{"formula": "cubic cobalt monosilicide", "sg": "P213", "case": "nitrogen interstitial defect, energetically preferred site, N with 2 Si and 3 Co neighbors", "xc": "DFT-r2SCAN", "minimum N-Si distance [Å]": 1.69, "minimum N-Co distance [Å]": 1.81, "d(N–nearest ideal Si site) [Å]": 1.31}
{"formula": "hexagonal tungsten carbide", "sg": "P-6m2", "case": "antimony dopant on a carbon site", "xc": "optB86b-vdW on r2SCAN geometries", "remark": "not checked against measurements", "solution energy of Sb relative to bulk Sb and diamond [eV]": 8.68}